orthorhombic AuEuGe (Imm2, #44) was studied in PBE, where its theoretical density equals 10.30 g/cm^3, its decomposition energy (negative if stable) equals -30 meV/atom, its E_coh per atom equals 3.67 eV/atom and its electronic DOS g(E_F) equals 0.63 per eV per atom.
Within r2SCAN+rVV10, monoclinic IrNaKO4 (C2/c, #15) is found to have a theoretical density of 5.19 g/cm^3, a decomposition energy (negative if stable) of 32 meV/atom and an E_coh per atom of 4.30 eV/atom.